{"formula": "RbKAuP", "sg": "P2₁/m, no. 11", "xc": "LDA", "hole mass (harmonic mean over directions) [m_e]": 1.240}
{"formula": "GdYO₂F₂", "sg": "C2/m, no. 12", "xc": "PBEsol", "remark": "doubtful", "hole mass (harmonic mean over directions) [m_e]": 3.744}
{"formula": "RbTlHfF₆", "sg": "P312, no. 149", "xc": "vdW-DF3-opt2", "hole mass (harmonic mean over directions) [m_e]": 5.133, "shear modulus (Hill average) [GPa]": 7.09, "Young's modulus (Hill average) [GPa]": 19.01, "elastic constant C11 [GPa]": 44.81, "elastic constant C12 [GPa]": 33.27}
{"formula": "MgZn₂Se₃", "sg": "P3m1, no. 156", "xc": "PBEsol", "hole mass (harmonic mean over directions) [m_e]": 0.281, "shear modulus (Hill average) [GPa]": 22.15, "Young's modulus (Hill average) [GPa]": 58.96, "elastic constant C11 [GPa]": 94.39, "elastic constant C12 [GPa]": 42.11}
{"formula": "CdB₂SiO₆", "sg": "R-3, no. 148", "xc": "LDA+U", "hole mass (harmonic mean over directions) [m_e]": 1.665}
{"formula": "Sr₂CuO₂Cl", "sg": "R-3m, no. 166", "xc": "LDA", "remark": "doubtful", "hole mass (harmonic mean over directions) [m_e]": 7.030}
{"formula": "GaAlAsSb", "sg": "P3m1, no. 156", "xc": "r2SCAN+D4", "hole mass (harmonic mean over directions) [m_e]": 0.171}
{"formula": "ZnAgCl₃", "sg": "P-31m, no. 162", "xc": "r2SCAN", "remark": "doubtful", "hole mass (harmonic mean over directions) [m_e]": 2.479}
{"formula": "Ba₂NiPdO₆", "sg": "P-3m1, no. 164", "xc": "TASK", "remark": "doubtful", "hole mass (harmonic mean over directions) [m_e]": 2.250}
{"formula": "CaTlO₆Br", "sg": "P312, no. 149", "xc": "PBEsol+D3(BJ)", "remark": "doubtful", "hole mass (harmonic mean over directions) [m_e]": 4.168}
{"formula": "Pb₃CdTe₂S₂", "sg": "Pmmm, no. 47", "xc": "GAM", "remark": "doubtful", "hole mass (harmonic mean over directions) [m_e]": 0.132}
{"formula": "Cs₂AlF₅", "sg": "P4/mmm, no. 123", "xc": "PBEsol", "hole mass (harmonic mean over directions) [m_e]": 3.839, "shear modulus (Hill average) [GPa]": 16.33, "Young's modulus (Hill average) [GPa]": 41.14, "elastic constant C11 [GPa]": 49.97, "elastic constant C12 [GPa]": 6.12}
{"formula": "CaPtH₄", "sg": "Immm, no. 71", "xc": "PBEsol", "hole mass (harmonic mean over directions) [m_e]": 0.446, "shear modulus (Hill average) [GPa]": 20.13, "Young's modulus (Hill average) [GPa]": 53.29, "Poisson's ratio (Hill average)": 0.324, "longitudinal speed of sound in a polycrystal [km/s]": 3.473}
{"formula": "Ba3SrAg4S6", "sg": "Cm", "xc": "r2SCAN", "hole mass (harmonic mean over directions) [m_e]": 0.681}
{"formula": "NaCaLuH₆", "sg": "P-6, no. 174", "xc": "PBEsol", "hole mass (harmonic mean over directions) [m_e]": 1.413, "shear modulus (Hill average) [GPa]": 39.46, "Young's modulus (Hill average) [GPa]": 94.68, "elastic constant C11 [GPa]": 96.32, "elastic constant C12 [GPa]": 26.88}
{"formula": "SrPbSn₂O₆", "sg": "R3, no. 146", "xc": "HLE17", "hole mass (harmonic mean over directions) [m_e]": 1.907}